1. Ba2NiO4 (I4/mmm, #139): DFT (r2SCAN) (remark: the magnetic order is undecided) magnetic moment 0.11 μ_B/atom
2. CdI2-type nickel dioxide: r2SCAN+U+rVV10 with the gap of HSE06, with independent particles k (film, λ = 193 nm) 1.35, film refractive index at 193 nm 1.24
3. Mg2Cd2TeSe3(11-1) surface (C2, #5): r2SCAN+rVV10 surface energy 0.50 J/m²
4. CdBeSe2 (Pna2_1, #33): r2SCAN's bands fitted to HSE06's (with spin-orbit coupling) E_g used (HSE06+SOC) 2.73 eV
5. CdIn2SnAs4 (I-42m, #121): r2SCAN+rVV10 magnetic moment 0.00 μ_B/atom
6. Sc5AsSe4(105) surface (Immm, #71): DFT (r2SCAN) electron work function 3.15 eV
7. NdZnSbO (P4/nmm, #129), element: Zn: r2SCAN, harmonic frequency of the lowest-lying optic mode at the Brillouin-zone centre (r²SCAN, imaginary taken as negative) 54 cm⁻¹, ω_max(Γ) (r2SCAN, no LO-TO splitting) 441 cm⁻¹, lowest r2SCAN phonon frequency at zone-boundary points q = G/2 (negative if imaginary) 20 cm⁻¹, max. imag. phonon freq. (r2SCAN, listed as negative, 0 if none) 0 cm⁻¹, highest r2SCAN phonon frequency 515 cm⁻¹, avg. phonon freq. (DFT, r2SCAN) 184 cm⁻¹
8. Bi2ScSe4Cl (C2/m, #12): r2SCAN+rVV10 phonon thermal conductivity κ_ph in the direction where it is highest, from the Boltzmann equation with r2SCAN at room temperature 1.63 W m⁻¹ K⁻¹
9. Zr2FeGe2 (C2/m, #12): DFT (r2SCAN) crystallographic density D_x 7.37 g cm⁻³, energy above the convex hull of competing phases 37 meV atom⁻¹, cohesive energy 5.44 eV/atom, density of states at the Fermi energy 0.41 per eV per atom
10. CeAu2Al2 (P4/nmm, #129): DFT (r2SCAN) incompressibility 101 GPa
11. CaNiF6 (R-3, #148): G₀W₀@r2SCAN calculated smallest direct gap from G0W0 with spin-orbit coupling 5.40 eV, lowest direct bandgap relative to the fundamental bandgap (one-shot GW with spin-orbit interaction) 0.00 eV
12. Sn2SeS (P2_1/m, #11): r2SCAN+rVV10 crystallographic density D_x 5.58 g cm⁻³, energy above the convex hull of competing phases 4 meV atom⁻¹, cohesive energy 3.67 eV/atom